Calculated properties

Crystal & Symmetry & System & observed & Method & Remark & Result \\
\hline
1T-TiS2 & P-3m1 & Fe substituting for Ti, 1 in 9 & - & rVV10 & doubtful: the moment doesn't fit the electron count, so bands are partly filled on this k-mesh & density of states N(E) averaged over approximately E$_F$ ± 0.4 eV 0.315 states/eV per atom; spin polarization ratio near the Fermi energy -35.06 %; net spin magnetic moment per cell 1.734 μB; maximum site-projected spin moment 1.612 μB \\
rutile-type IrO$_2$ & - & yttrium atom occupying an iridium lattice site, 1/8 substitution & - & HSE06 & - & ΔE$_{sub}$ -5.3 eV \\
rhombohedral BaSeSrTe (11$\bar{2}$0) & R3m & thickness t = 9.3 Å & - & r²SCAN & - & electron affinity (EA) 2.1 eV \\
rhombohedral BiLaTeY & R3m & - & - & HSE12s & - & density of states N(E) averaged over approximately E$_F$ ± 0.4 eV 0.368 states/eV per atom \\
orthorhombic AlBaGaSe$_4$ & Ama2 & - & - & PBEsol & - & CBM effective mass 0.41 m0 \\
Hf5N4 & R-3m & - & - & HSE06 & - & density of states N(E) averaged over approximately E$_F$ ± 0.4 eV 0.352 states/eV per atom \\
cubic CoGeMnTi (110) & F$\bar{4}$3m & thickness t = 4.1 Å & - & PBEsol+SOC & doubtful & magnetic moment per atom 0.4 Bohr magnetons per atom \\
monoclinic NiRh$_4$Ru & Pm & - & - & MS-PBEl & - & density of states N(E) averaged over approximately E$_F$ ± 0.4 eV 1.403 states/eV per atom; spin polarization ratio near the Fermi energy -3.42 %; maximum site-projected spin moment 0.592 μB \\
tetragonal ordered MgS$_{0.2}$Te$_{0.8}$ (100) & I$\bar{4}$m2 & thickness t = 4.5 Å & - & r²SCAN & doubtful: the cells may differ in a second way, such as a distortion that only some of them made, so their differences needn't come from the stated change & ionization potential 5.8 eV \\
tetragonal Mg$_2$RhZr & P4mm & - & - & LDA & - & density of states N(E) averaged over approximately E$_F$ ± 0.4 eV 0.714 states/eV per atom \\
ScInGaAlN4 & Pm & - & - & PBEsol & - & static dielectric constant κ 11 \\
orthorhombic Cl$_2$N$_2$O$_4$PdRb$_2$ (001) & Cmce & thickness t = 11.6 Å & - & PET-OMat-S (machine-learned potential) & - & surface energy per unit area 0.0 J/m² \\
cubic Ga$_2$OSc$_6$ & Fm$\bar{3}$m & neutral oxygen-site vacancy, 36-site supercell, all Δμ = 0 relative to the elemental phases & - & HSE06 & doubtful: it includes the strain energy of another functional's geometry & defect formation enthalpy ΔH$_f$ 6.1 eV \\
Zr8Zn2CdInC4 & Imm2 & - & - & SevenNet-l3i5 (machine-learned potential) & - & enthalpy of formation -0.6 eV atom⁻¹ \\
monoclinic BaBiFeLaO$_6$ & Cm & neutral bismuth self-interstitial, 30-site supercell, all Δμ = 0 relative to the elemental phases & - & r²SCAN & - & defect formation enthalpy ΔH$_f$ 5.7 eV \\
tetragonal Au$_3$TiZn$_2$ (110) & P4/mmm & thickness t = 10.8 Å & - & HSE06 & doubtful: it includes the strain energy of another functional's geometry & surface energy per unit area 1.1 J/m² \\
orthorhombic La$_2$OSe$_2$ (110) & Cmc2$_1$ & thickness t = 12.0 Å & - & HISS & - & theoretical smallest direct gap 2.806 eV \\
cubic In$_7$Ni$_3$ & Im$\bar{3}$m & lead atom occupying an indium lattice site (4-fold site), 1/28 substitution & - & vdW-DF2 & - & density of states N(E) averaged over approximately E$_F$ ± 0.4 eV 0.291 states/eV per atom \\
CaAu2Zn2Ga2 & R-3m & - & - & r²SCAN & - & density of states N(E) averaged over approximately E$_F$ ± 0.4 eV 0.346 states/eV per atom \\
Cd3Zn2HgO6 & C2/m & - & - & PBEsol+D3 & - & enthalpy of formation -1.2 eV atom⁻¹ \\
hexagonal Al$_4$Zr$_5$ & P6$_3$/mcm & - & - & LAK & - & density of states N(E) averaged over approximately E$_F$ ± 0.4 eV 0.749 states/eV per atom \\
trigonal As$_2$Ga$_3$InN$_2$ & P3m1 & - & - & HSE06 & - & theoretical energy gap 0.0 eV \\
AlB5N6 & C2 & (100) surface, 4.0 Å film & - & HSE06 & - & electron affinity (EA) 5.9 eV \\
rorisite (CaClF) & - & selenium atom occupying a chlorine lattice site, 1-in-8 doping, with +1.2% equibiaxial strain parallel to (001) & - & PBEsol & - & unit-cell parameter a 3.892 angstrom; lattice constant c 6.790 angstrom; average distance from the dopant site to its 13 nearest neighbors 3.141 angstrom; relative change in volume per atom 1.992 % \\
tetragonal AuCu$_3$ & I4/mmm & - & - & r2SCAN+SOC & - & density of states N(E) averaged over approximately E$_F$ ± 0.4 eV 0.287 states/eV per atom \\
rhombohedral PbS$_2$Sn & R$\bar{3}$m & neutral antisite lead on the sulfur sublattice (next to 6 Pb), 32-site supercell, all Δμ = 0 relative to the elemental phases & - & r²SCAN & - & defect formation enthalpy ΔH$_f$ 3.3 eV \\
tetragonal S$_2$Sn (110) & I$\bar{4}$2d & thickness t = 8.1 Å & S2Sn (P-3m1): ionisation energy 6.44 eV (single crystal, 300 K, slight surface contamination, possible band bending, XPS) & sX-LDA & - & ionization potential 7.2 eV \\
TiRhCoZn & F-43m & - & - & PBEsol & - & density of states N(E) averaged over approximately E$_F$ ± 0.2 eV 0.195 states/eV per atom; mean Fermi velocity ⟨v$_F$⟩ 3.739 10⁵ m/s; Voigt–Reuss–Hill shear modulus 89.41 GPa; Hill-averaged Young's modulus 234.7 GPa; elastic constant C$_{11}$ 298.8 GPa; elastic constant C$_{12}$ 163.2 GPa \\
tetragonal AlCu$_3$Ga$_4$La$_2$ & P$\bar{4}$m2 & neutral antisite lanthanum on the gallium sublattice (site 1 of 3), 30-site supercell & - & r2SCAN+SOC & - & density of states N(E) averaged over approximately E$_F$ ± 0.4 eV 0.422 states/eV per atom \\
monoclinic ordered Ge$_{0.25}$Si$_{0.75}$ & Pm & phosphorus atom occupying a germanium lattice site (next to 4 Si), 1/8 substitution & - & HSE06 & - & ΔE$_{sub}$ 0.3 eV \\
Zr3Mn3Ge2Si & - & (10-10) film, about 11 Å thick (on the ordered crystal's own axes), with Pb for the outermost Ge & - & HSE06 & doubtful & E$_{vac}$ − E$_F$ 3.9 eV \\
monoclinic NiPd (001) & C2/m & thickness t = 8.6 Å & - & r²SCAN & - & theoretical energy gap 0.0 eV \\